DFT results

polar o-phase (Pca21) ZrO2 (001) film with 6 layers of metal ions and vacuum on both sides, bulk P ∥ c, 2 H2O/face taken up in a 27 Å² cell, P+ and P− faces as cut
functional: r2SCAN+rVV10
remark: not checked against measurements; the film left that phase as it relaxed, and what it became depends on the search
interlayer relaxation between cation layers 1 and 2 relative to the bulk (numbered from the positive polar surface): 8.8 %
interlayer relaxation between cation layers 2 and 3 relative to the bulk (numbered from the positive polar surface): -7.0 %
interlayer relaxation between cation layers 3 and 4 relative to the bulk (numbered from the positive polar surface): 10.5 %
interlayer relaxation between cation layers 4 and 5 relative to the bulk (numbered from the positive polar surface): -7.2 %
interlayer relaxation between cation layers 5 and 6 relative to the bulk (numbered from the positive polar surface): 9.3 %

t-Hf0.5Zr0.5O2 (100) slab in vacuum (P42/nmc, 4 cation layers), hkl relative to a 3.6 Å × 3.6 Å × 5.2 Å cell, alternating Hf and Zr cation planes, unpassivated
functional: r2SCAN+rVV10
remark: this method missed its lab check; the film left that phase as it relaxed, and what it became depends on the search
relative change in interlayer spacing from the bulk value for cation layers 1 and 2 (layer 1 at the surface, mean of the two faces): -37.8 %
relative change in interlayer spacing from the bulk value for cation layers 2 and 3 (layer 1 at the surface, mean of the two faces): 46.0 %

free-standing α-Al2O3(11-20) thin film (corundum, R-3c, 6 cation layers), hkl in the 4.8 × 4.8 × 13.0 Å cell setting, 2 HF/36 Å² adsorbed on each face
functional: r2SCAN+rVV10
remark: not checked against measurements
relative change in interlayer spacing from the bulk value for cation layers 1 and 2 (layer 1 at the surface, mean of the two faces): 0.5 %
relative change in interlayer spacing from the bulk value for cation layers 2 and 3 (layer 1 at the surface, mean of the two faces): 0.0 %
relative change in interlayer spacing from the bulk value for cation layers 3 and 4 (layer 1 at the surface, mean of the two faces): 0.0 %

a free-standing (011) film of 3 cation layers cut from polar orthorhombic (Pmn21) HfO2, indexed on a 3.4 × 5.1 × 3.8 Å cell, bare, faces named by its polarization as cut
functional: r2SCAN+rVV10
remark: this method missed its lab check; the film left that phase as it relaxed, and what it became depends on the search
interlayer relaxation between cation layers 1 and 2 relative to the bulk (numbered from the positive polar surface): 3.7 %
interlayer relaxation between cation layers 2 and 3 relative to the bulk (numbered from the positive polar surface): 3.7 %

a free-standing (001) film of 10 cation layers cut from brookite (Pbca) TiO2, indexed on a 9.2 × 5.4 × 5.1 Å cell, bare
functional: r2SCAN+rVV10
remark: this method missed its lab check
relative change in interlayer spacing from the bulk value for cation layers 1 and 2 (layer 1 at the surface, mean of the two faces): 9.1 %
relative change in interlayer spacing from the bulk value for cation layers 2 and 3 (layer 1 at the surface, mean of the two faces): -0.4 %
relative change in interlayer spacing from the bulk value for cation layers 3 and 4 (layer 1 at the surface, mean of the two faces): -0.1 %
relative change in interlayer spacing from the bulk value for cation layers 4 and 5 (layer 1 at the surface, mean of the two faces): -0.2 %
relative change in interlayer spacing from the bulk value for cation layers 5 and 6 (layer 1 at the surface, mean of the two faces): 0.1 %

wurtzite ZnO (10-10) slab model (space group P63mc, 6 cation layers, no substrate), under +2% biaxial strain, clean surfaces
functional: r2SCAN+rVV10
remark: this method missed its lab check
relative change in interlayer spacing from the bulk value for cation layers 1 and 2 (layer 1 at the surface, mean of the two faces): -3.7 %
relative change in interlayer spacing from the bulk value for cation layers 2 and 3 (layer 1 at the surface, mean of the two faces): -0.6 %
relative change in interlayer spacing from the bulk value for cation layers 3 and 4 (layer 1 at the surface, mean of the two faces): -0.3 %

substrate-free film of 8 cation planes cut parallel to (100) from a halite-type MgO crystal (Fm-3m), (2×2) surface cell of 35 Å², 2 HCl adsorbed per side
functional: r2SCAN+rVV10
remark: not checked against measurements; sensitive to the arrangement of H
deviation of the cation interplanar spacing d_1,2 from its bulk value (planes indexed from the higher-vacuum-level surface): 4.1 %
deviation of the cation interplanar spacing d_2,3 from its bulk value (planes indexed from the higher-vacuum-level surface): -0.5 %
deviation of the cation interplanar spacing d_3,4 from its bulk value (planes indexed from the higher-vacuum-level surface): 0.2 %
deviation of the cation interplanar spacing d_4,5 from its bulk value (planes indexed from the higher-vacuum-level surface): 0.0 %
deviation of the cation interplanar spacing d_5,6 from its bulk value (planes indexed from the higher-vacuum-level surface): 0.2 %
deviation of the cation interplanar spacing d_6,7 from its bulk value (planes indexed from the higher-vacuum-level surface): -0.2 %

wurtzite AlN (10-10) slab model (space group P63mc, 6 cation layers, no substrate), (2×1) surface cell of 31 Å², 2 HF adsorbed per side
functional: r2SCAN+rVV10
remark: not checked against measurements
relative change in interlayer spacing from the bulk value for cation layers 1 and 2 (layer 1 at the surface, mean of the two faces): 0.2 %
relative change in interlayer spacing from the bulk value for cation layers 2 and 3 (layer 1 at the surface, mean of the two faces): 0.0 %
relative change in interlayer spacing from the bulk value for cation layers 3 and 4 (layer 1 at the surface, mean of the two faces): 0.0 %

a free-standing (110) film of 7 cation layers cut from cubic (fluorite, Fm-3m) CeO2, bare
functional: r2SCAN+rVV10
remark: this method missed its lab check
relative change in interlayer spacing from the bulk value for cation layers 1 and 2 (layer 1 at the surface, mean of the two faces): -13.1 %
relative change in interlayer spacing from the bulk value for cation layers 2 and 3 (layer 1 at the surface, mean of the two faces): 6.2 %
relative change in interlayer spacing from the bulk value for cation layers 3 and 4 (layer 1 at the surface, mean of the two faces): -1.4 %